{"compound": "VN", "space_group": "P-6m2", "system": "neutral vanadium vacancy (Vac_V), rich limits from the elemental reference phases or the onset of spontaneous vacancy formation, neglecting secondary compound phases", "method": "RPBE on r²SCAN geometries", "remark": "not checked against measurements", "defect formation energy (V-rich) [eV]": 4.03, "defect formation energy (N-rich) [eV]": 2.08}
{"compound": "Si", "space_group": "Fd-3m", "system": "ordered alloy with selenium at a site fraction x = 1/16 on the silicon sublattice, cell formula Si15Se, SG F-43m, charge 0, shear plane (111), shear direction [11-2], other σij = 0", "method": "r2SCAN meta-GGA", "remark": "on a k-mesh that may miss the band edges", "calculated HOMO–LUMO gap under 0% shear strain (zero if the impurity introduces free carriers) [eV]": 0.00, "calculated HOMO–LUMO gap under 1.4% shear strain (zero if the impurity introduces free carriers) [eV]": 0.00, "calculated HOMO–LUMO gap under 3.5% shear strain (zero if the impurity introduces free carriers) [eV]": 0.00, "calculated HOMO–LUMO gap under 7% shear strain (zero if the impurity introduces free carriers) [eV]": 0.00, "calculated HOMO–LUMO gap under 10.5% shear strain (zero if the impurity introduces free carriers) [eV]": 0.00, "calculated HOMO–LUMO gap under 14% shear strain (zero if the impurity introduces free carriers) [eV]": 0.00}